YRu2As2 in I4/mmm was studied in r2SCAN meta-GGA, where its mean interband ε2 from 800 to 2500 nm equals 22.

La4GeSbS2 in P2/m was studied in r2SCAN+rVV10, where its colour CIELAB (L*) equals 62, its colour CIELAB (a*) equals 0.00, its colour CIELAB (b*) equals -4 and its colour CIELAB (C*) equals 4.

Within r2SCAN meta-GGA, CoPt2Zn in Cmmm is found to have a volume of 14 Å³/atom.

Within r2SCAN meta-GGA, ErRh3B in Pm-3m is found to have a plasma frequency of 3.61 eV, a rms Fermi velocity of 3.36 ×10⁵ m/s, a resistivity times mean free path of 14.3 ×10⁻¹⁶ Ω m² and a spin polarisation of current of -27 %.

Zr3RuGa3Ge2 in P-62m was studied in r2SCAN meta-GGA, where its interband ε2 (0.5 eV) equals 46, its interband ε2 (0.75 eV) equals 37, its interband ε2 (1 eV) equals 24, its interband ε2 (1.25 eV) equals 21, its interband ε2 (1.5 eV) equals 22 and its interband ε2 (2 eV) equals 21.

Within r2SCAN+rVV10, CsRb2OCl in Amm2 is found to have an electrons per atom (filled shells, Cl 3p) of 5.8 and a band centre from the valence band top (filled shells, Cl 3p) of -4.58 eV.

TiFeC in P-62m was studied in r2SCAN meta-GGA, where its magnetic moment equals 0.0 μB/atom.

Within r2SCAN meta-GGA, CuZnAuF6 in C2/c is found to have a distance to the next valence band of its spin of 0.00 eV.

MgTaCoIr in F-43m was studied in r2SCAN meta-GGA, where its interband ε2 (0.5 eV) equals 34, its interband ε2 (0.75 eV) equals 30, its interband ε2 (1 eV) equals 21, its interband ε2 (1.25 eV) equals 17, its interband ε2 (1.5 eV) equals 15 and its interband ε2 (2 eV) equals 19.

RuI3Br in P21/m was studied in r2SCAN+rVV10, where its distance to the next valence band of its spin equals 0.00 eV.

121Sb Mössbauer spectroscopy of Ta2VSb in Ama2 was studied in r2SCAN meta-GGA, where its isomer shift against InSb (Sb) equals 3.71 mm/s, its quadrupole coupling (Sb) equals 1.10 mm/s, its field gradient Vzz (Sb) equals -2.51 ×10²¹ V/m² and its field gradient's asymmetry (Sb) equals 0.83.

NbV2Pt in P42/mmc was studied in r2SCAN meta-GGA, where its width of hyperbolic range equals 0.00 eV and its mean interband ε2 from 800 to 2500 nm equals 64.